CaSnO3 (space group R-3), +0.75% shear strain between [1-100] and [11-20]
functional: SevenNet-0 (machine-learned potential)
strain energy: 0.131 meV atom⁻¹
shear stress component: 0.404 GPa

orthorhombic HfZr3Mo2Si4 (space group #38), ε_biax = +2% in the (001) plane
functional: PET-OMAD-S (machine-learned potential)
strain energy: 11.81 meV atom⁻¹
mean in-plane stress σ∥ (positive = tensile): 5.554 GPa